crystal	symmetry	system	theory	remark	highest Γ-point phonon frequency [cm⁻¹]	lab value
Al₃Zn	Pm-3m, No. 221	-	AM05	without LO-TO splitting	332	-
In₂SeS	P3m1, No. 156	-	PET-OMAD-S+D3(BJ) (machine-learned potential)	without LO-TO splitting	284	-
SrCaZr₂O₆	Imm2, No. 44	-	SevenNet-l3i5+D3(BJ) (machine-learned potential)	without LO-TO splitting	783	-
HfWS₄	P-4m2, No. 115	-	PET-OMat-S (machine-learned potential)	without LO-TO splitting	389	-
MgY₂C₂	P-6m2, No. 187	-	PET-OMat-S (machine-learned potential)	without LO-TO splitting	477	-
B2 AgF	-	-2% biaxial strain in the (001) plane	LDA	without LO-TO splitting	209	unstrained AgF (NaCl structure, Fm-3m): zone-centre TO phonon 5.1 THz
ScAlCO	P63mc	-	PBEsol	without LO-TO splitting	806	-
HfZrO4	I-4m2	-	PBE	without LO-TO splitting	617	-
ScTaO₄	P-4m2, No. 115	on the lattice of YTaO4	PBE	without LO-TO splitting	600	-
TaMoN₂	Imm2, No. 44	-	MACE-MPA-0 (machine-learned potential)	without LO-TO splitting	530	-
Na₂TaNbO₆	R3, No. 146	-	SevenNet-0 (machine-learned potential)	without LO-TO splitting	899	-
SrBiS2F	P4/nmm	-	PBE+D3(BJ)	without LO-TO splitting	372	-
hcp Cu	P63/mmc	+1% uniaxial strain along [11-20]	PBE	without LO-TO splitting	239	-
KMgLaMoO₆	F-43m, No. 216	-	PBE	without LO-TO splitting	809	-
Ge₃Si₅	P3m1, No. 156	-1% biaxial strain in the (0001) plane	PET-MAD-S 1.6 (machine-learned potential)	without LO-TO splitting	496	-
Si2ZrO6	Immm	-	PBEsol	without LO-TO splitting	777	-